1. YIr₂P (No. 62): r2SCAN ΔEf -0.92 eV per atom
2. wurtz-stannite Cu₂MgSiS₄: AMSET without the carriers' screening of phonons (r2SCAN's bands fitted to HSE06's, with spin-orbit coupling) AMSET hole drift mobility at T = 900 K 4 cm² V⁻¹ s⁻¹, p-type PF_max (AMSET, 900 K) 9.1 μW/(cm K²), AMSET-predicted Seebeck coefficient α at nh = 10¹⁹ cm⁻³ and T = 900 K 521 μV K⁻¹, maximum p-type thermoelectric figure of merit at 900 K (assumed κL) 0.57, AMSET hole mobility along the second-best axis at 900 K 3 cm² V⁻¹ s⁻¹, polar optical phonon scattering rate of holes in the pure crystal at 900 K 245.0 per ps
3. RbGdW₂O₈ (No. 15): r2SCAN+U mass per unit volume 7.51 g/cm³, E_compound − E_competing phases -42 meV/atom
4. AgCuZnSiTe4 (I-4), temperature: 600, bands: hse06, carriers: holes, doping: 19: phonons at Γ and the response to a field (r2SCAN+rVV10) static permittivity entered in the AMSET transport calculation 11.6, effective polar optical phonon energy ħω_po 24 meV
5. Zn₂GeSiN₄ (No. 31), (120) face: r2SCAN E_surf 1.65 J/m^2
6. FeAl₃Si₂ (No. 60): phonons alone in PBEsol, at 300 K 300 K mean free path of conduction electrons 4.6 nm
7. AgCdAlTe3 (C222): HSE06 calculated band-gap energy 1.59 eV
8. SrCuAs (No. 194): HSE06 calculated direct gap Eg^dir 0.94 eV, mass per unit volume 5.55 g/cm³, E_compound − E_competing phases -138 meV/atom
9. KCaBi (P4/nmm): HSE06 calculated direct gap Eg^dir 1.53 eV, mass per unit volume 3.87 g/cm³, E_compound − E_competing phases -61 meV/atom
10. KAg₃TeSe (No. 2), wavelength: 780, thickness: 2000, diameter: 20, bias: 3, gap: HSE06, bands: semilocal, electron mobility: 600: AMSET (on r2SCAN's bands) (remark: with an input set by hand) hole drift mobility in the photodiode 12.7 cm² V⁻¹ s⁻¹
11. Co₂In₃ (No. 12): r2SCAN root mean square Fermi velocity 4.01 10⁵ m/s, unscreened plasma frequency along a 1.30 eV, intraband plasma frequency for b-axis polarisation 3.43 eV, ωp (E ∥ c) 2.99 eV
12. Na₄WO₅ (No. 2), (11̄1) face: r2SCAN ionization energy 4.66 eV